Calculated properties

Formula	Space group	Theory	Density of electronic states g(E) within roughly 0.2 eV on either side of the Fermi level [states/eV per atom]
Ga2AlN2As	Imm2	GGA-PBEsol	0.126